Computed values

Within PBE, ordered K0.5Na0.5Ta0.5Nb0.5O3 (space group Pmm2) is found to have a mean distance from Na to its 12 nearest neighbours of 2.840 Å.